Simulation summary

Q: What does PBEsol+DMFT give for Mg2Y2MnS6 [C2/m, monoclinic] (with the lattice vectors of Mg2Sc2MnS6)?
A: The largest long-lived d-shell local moment in the paramagnetic state is 4.732 μB and the highest instantaneous on-site magnetic moment of the d electrons is 4.760 μB.